{"formula": "SnHfNb2S8", "sg": "P2/m", "case": "neutral Sn-on-S antisite (next to 1 Nb and 2 Sn), 24-atom cell", "xc": "r2SCAN+D3(BJ)", "mean radial displacement of the defect's first coordination shell (positive outward) [Å]": 0.029, "largest host-atom relaxation distance [Å]": 0.399}
{"formula": "Zr2CuAs4", "sg": "P-4m2", "case": "neutral Cu vacancy, 28-atom cell", "xc": "r²SCAN", "mean radial displacement of the defect's first coordination shell (positive outward) [Å]": -0.054, "largest host-atom relaxation distance [Å]": 0.064}
{"formula": "CsCl-type LiPb", "case": "neutral Li-on-Pb antisite, 32-atom cell", "xc": "r²SCAN", "mean radial displacement of the defect's first coordination shell (positive outward) [Å]": 0.024, "largest host-atom relaxation distance [Å]": 0.092}
{"formula": "Zr2Ir2CoNiAl2", "sg": "P-4m2", "case": "neutral Co vacancy, 32-atom cell", "xc": "r²SCAN", "mean radial displacement of the defect's first coordination shell (positive outward) [Å]": -0.039, "largest host-atom relaxation distance [Å]": 0.104}
{"formula": "huntite-type YbAl3B4O12", "case": "neutral B vacancy (site 2 of 2), 40-atom cell", "xc": "r²SCAN", "mean radial displacement of the defect's first coordination shell (positive outward) [Å]": 0.153, "largest host-atom relaxation distance [Å]": 0.285}
{"formula": "ordered In0.125Al0.875P0.5As0.5", "sg": "Pm", "case": "neutral As-on-Al antisite (site 7 of 7), 32-atom cell", "xc": "r²SCAN", "mean radial displacement of the defect's first coordination shell (positive outward) [Å]": 0.127, "largest host-atom relaxation distance [Å]": 0.153}
{"formula": "ordered Hf0.25Zr0.75Sb0.5P0.5", "sg": "P3m1", "case": "neutral Zr vacancy (site 1 of 3), 32-atom cell", "xc": "r²SCAN", "mean radial displacement of the defect's first coordination shell (positive outward) [Å]": -0.034, "largest host-atom relaxation distance [Å]": 0.067}
{"formula": "Ca2Pt3Cu", "sg": "R-3m", "case": "neutral Cu vacancy, 24-atom cell", "xc": "r²SCAN", "mean radial displacement of the defect's first coordination shell (positive outward) [Å]": 0.024, "largest host-atom relaxation distance [Å]": 0.054}
{"formula": "ordered ZrPdCuGa0.5Al0.5", "sg": "P-4m2", "case": "neutral Al-on-Ga antisite, 32-atom cell", "xc": "r²SCAN", "mean radial displacement of the defect's first coordination shell (positive outward) [Å]": -0.038, "largest host-atom relaxation distance [Å]": 0.040}
{"formula": "Mn3Pd12Sb", "sg": "P4/mmm", "case": "neutral Mn-on-Pd antisite (site 5 of 5), 32-atom cell", "xc": "r²SCAN", "mean radial displacement of the defect's first coordination shell (positive outward) [Å]": 0.009, "largest host-atom relaxation distance [Å]": 0.157}
{"formula": "LiAlPb2O6", "sg": "R3", "case": "neutral Pb vacancy (site 1 of 2), 40-atom cell", "xc": "r²SCAN", "mean radial displacement of the defect's first coordination shell (positive outward) [Å]": 0.152, "largest host-atom relaxation distance [Å]": 0.705}
{"formula": "YMnCo4", "sg": "F-43m", "case": "neutral Y vacancy, 24-atom cell", "xc": "r²SCAN", "mean radial displacement of the defect's first coordination shell (positive outward) [Å]": -0.107, "largest host-atom relaxation distance [Å]": 0.280}